First-principles data

CaMg6Zn6 [P6/mmm], (10-11) surface, 8.4 Å film | GGA-PBEsol | surface energy 0.9 J m⁻²
CdAl4SbAsP2Se [Pm] | PET-OMAD-S (machine-learned potential) | ΔE_f -0.4 eV/atom
MgLa2O4 [Cmce], (110) surface, 12.5 Å thin film | GGA-PBEsol | surface energy 1.3 J m⁻²
Sr2Au2Bi, (110) film, about 14 Å thick (on the ordered crystal's own axes), with Ca for the outermost Sr | GGA-PBEsol | DOS within ~0.2 eV of E_F 0.303 states/eV per atom
VTeSe4 [C2/m], 2D form, thickness of 4 layers | rVV10 | mean distance to the closest neighbouring atom 2.607 Å | vertical height h between the lowest and highest atoms 21.20 Å | average spacing between adjacent layers 6.018 Å
NbCo6Al5 [Cmmm], (010) surface, 6.1 Å film | HSE (remark: doubtful) | work function Φ 4.7 eV
NbSiSb [P4/nmm], (101) surface, 9.9 Å thin film | r2SCAN+SOC | work function Φ 4.8 eV
Ti4VGe3 [I4/mcm] | GGA-PBEsol | theoretical bandgap energy 0.0 eV
NbVMo2B4 [Amm2], (010) surface, 7.9 Å film | HISS (remark: doubtful: it includes the strain energy of another functional's geometry) | surface energy 4.5 J m⁻²
Ti2CoCu [Fm-3m], Zn substituting for Cu, 1 in 8 | HSE | DOS within ~0.4 eV of E_F 0.637 states/eV per atom
Lu2AuCu [Pmc2_1] | GGA-PBEsol | ΔE_f -0.6 eV/atom
ThTlAuSeS2 [Cmcm] | r²SCAN | harmonic mean of the directional hole effective masses 0.718 m_e | median of the optical transition energies 4.763 eV